* a-InGaZnO (In:Ga:Zn = 3:2:1), In atom (neighbours O at 2.09, 2.18, 2.19, 2.25, 2.30 and 2.37 Å; nearest metal Ga at 3.03 Å; 3.36 Å from the defect) at an O vacancy (charge +1; the missing O was bonded to 1 In, 1 Ga and 1 Zn; nearest metals In at 2.2 Å, Ga at 2.5 Å, Zn at 2.6 Å, Zn at 2.7 Å and In at 3.4 Å): LAK on r2SCAN geometries (remark: not checked against measurements; a learned potential made the glass; it may ionize in a larger cell; the isotropic part lacks core polarization; this form is never the stable one in HSE06) A_iso(¹¹⁵In) 218 MHz, principal ¹¹⁵In hyperfine coupling constant of least magnitude 217 MHz, ¹¹⁵In hyperfine interaction along the principal axis of second-strongest coupling 218 MHz, A_max(¹¹⁵In) (hyperfine principal value of largest magnitude) 220 MHz